Q: What does HSE06 + spin-orbit coupling give for the junction between GaAs₁₋ₓSbₓ (x = 0.875) and Al₀.₂₅Ga₀.₇₅As₀.₅Sb₀.₅ (substrate: InAs₀.₄₃₇₅P₀.₅₆₂₅(001))?
A: The CBM of the second layer relative to the first layer is -0.0822 eV, the VBM of the first layer relative to the second layer is 0.349 eV, the theoretical bandgap of the first layer is 0.630 eV and the theoretical bandgap of the second layer is 0.897 eV.

Task: estimate the r2SCAN with HSE06 band edges result for Ti5Si3 on AlP(001) (remark: this method failed a lab check: a barrier's change between two contacts on one III–V crystal; this method failed a lab check: a barrier's change between two nitrides or other such compounds on Si or Ge).
Answer: n-type Schottky barrier 0.550 eV and p-type Schottky barrier 1.71 eV

Q: What does r2SCAN+rVV10 give for an In₄Sn₃O₁₂(011̄)/Hf₂N₂S(0001) junction?
A: The work of separation W_sep is 2.50 J/m2, the d_min (film–substrate) is 2.06 Å and the interface dipole barrier is 0.0420 eV.

Q: What does r2SCAN+rVV10 give for a Zr₅Te₄(110)/Cr₅B₃(001) junction?
A: The work of separation W_sep is 2.47 J/m2, the d_min (film–substrate) is 2.50 Å and the contact potential difference is -0.839 eV.

Task: estimate the HSE06 + spin-orbit coupling result for Al0.75Ga0.25As0.3125P0.6875/Al0.25Ga0.75As on AlP(001).
Answer: CBM of the second layer relative to the first layer 0.365 eV, VBM of the first layer relative to the second layer -0.743 eV, theoretical bandgap of the first layer 1.99 eV and theoretical bandgap of the second layer 1.61 eV

Q: What does r2SCAN+rVV10 give for a W₂B(001)/SrPd₂(100) junction?
A: The work of separation W_sep is 3.44 J/m2, the d_min (film–substrate) is 2.58 Å and the contact potential difference is 1.31 eV.

Q: What does r2SCAN+rVV10 give for a Ni₃S₂(011̄2)/Bi₂MgO₆(110) junction (remark: this method failed a lab check: work of separation)?
A: The work of separation W_sep is 2.63 J/m2.

Task: estimate the r2SCAN+rVV10 result for I4/mmm Gd2BiO2(001) on P63/mmc Nb2AlC(0001).
Answer: work of separation W_sep 3.29 J/m2, d_min (film–substrate) 2.80 Å and contact potential difference 0.296 eV

Q: What does r2SCAN+rVV10 give for In(101) bonded to HfN(110)?
A: The work of separation W_sep is 2.19 J/m2, the metal–substrate work of adhesion Wa (not exceeding 2σ_metal) is 1.03 J/m2, the Young's contact angle is 0 deg and the interface spacing is 2.38 Å.

Q: What does r2SCAN+rVV10 with HSE06 band edges give for BaSiF₆(112̄0) covered by Ta(111) (remark: this method failed a lab check: a barrier's change between two metals on one substrate)?
A: The n-type Schottky barrier is 2.99 eV and the p-type Schottky barrier is 7.33 eV.

Task: estimate the r2SCAN+rVV10 with HSE06 band edges result for IrP₃(100) covered by cubic GeTe(100).
Answer: VBM of the film relative to the substrate -0.196 eV and CBM of the film relative to the substrate -0.610 eV

Task: estimate the r2SCAN+rVV10 result for P42/nmc HfO2(001) on P4/nmm PrSF(001).
Answer: work of separation W_sep 0.992 J/m2, d_min (film–substrate) 2.25 Å and interface dipole barrier 0.00638 eV

Q: What does r2SCAN+rVV10 with HSE06 band edges give for Pbam PbZrO3(001) on I41/amd BaCu2O2(001)?
A: The VBM of the film relative to the substrate is -0.639 eV and the CBM of the film relative to the substrate is 0.310 eV.

Q: What does HSE06 + spin-orbit coupling give for the junction between In₀.₆₂₅Al₀.₁₈₇₅Ga₀.₁₈₇₅As and In₀.₄₃₇₅Al₀.₁₂₅Ga₀.₄₃₇₅As (substrate: InP(001))?
A: The CBM of the second layer relative to the first layer is 0.0333 eV, the VBM of the first layer relative to the second layer is -0.0520 eV, the theoretical bandgap of the first layer is 0.856 eV and the theoretical bandgap of the second layer is 0.837 eV.

Task: estimate the r2SCAN+rVV10 result for a NaBr(100)/Cu₂ZnGeTe₄(001) junction.
Answer: work of separation W_sep 0.338 J/m2, d_min (film–substrate) 2.68 Å and interface dipole barrier -0.808 eV

Task: estimate the r2SCAN+rVV10 result for Pm-3m YMg(111) on Pnma YAlO3(110), fit 3.
Answer: d_min (film–substrate) 2.00 Å and interface dipole barrier 0.581 eV